Calculated properties

## reconstructed clean monoclinic HfO$_2$(001) in which each replaced O then gave way to 2 Br, at 0.9 per nm², recoil ejection of Hf from the surface, kick along the outward normal to Hf, 5 Hf-O and 1 Hf-Br bonds to the surface, 1.92 Å below the highest atom, 1.06 nm² cell at 0 K
RPBE on r2SCAN geometries results
remark: not checked against measurements
frozen-atom removal energy (to take neutral Hf far away with every atom frozen): 21.34 eV